Calculated properties

According to r²SCAN ΔSCF on r²SCAN+rVV10 geometries, a surface Hf atom (bonded to 6 O, and to Cl of the adsorbate; 1.1 Å below the adsorbate-free surface's top heavy atom) beside the adsorbed product of the step O-H* + AlCl3 → O-AlCl2* + HCl on surface-hydroxylated m-HfO₂(001) (7.6 OH_br/nm²) (coverage = 0.95/nm2) (remark: its lab check passed, but had no case like this; its calibration, in a metal, may not carry over; the product may have lower forms; less sure for a transition metal in a compound) has a core-level Hf 4f7/2 binding energy (from the vacuum level of the adsorbate-free surface, calibrated to one measured line) of 21.41 eV.